Ba3P6O6N8 (P-3) was studied in HSE06 with spin-orbit coupling where it matters, over all directions, where its electron effective mass equals 1.25 electron masses.